Calculated properties

Q: What does PBE+D3(BJ) give for TiWS₃Se (P3m1) (+1.5% biaxial strain parallel to (0001), zero out-of-plane strain)?
A: The average nearest-neighbor distance is 2.448 Å, the shortest Ti nearest-neighbour distance is 2.426 Å and the longest center-to-vertex distance in the Ti coordination polyhedron is 2.432 Å.

Q: What does DFT-PBE give for an atomically thin sheet of ReSeTe?
A: The average nearest-neighbor distance is 2.588 Å, the thickness t measured between outermost atomic centres is 3.200 Å, the a is 3.574 Å and the mean bond length between the Re site and its 6 nearest neighbours is 2.613 Å.